DFT results

At the HSE level, tetragonal strontium ruthenium germanide SrRu$_{2}$Ge$_{2}$ (I4/mmm) shows a calculated E$_{g}$ of 0.0 eV.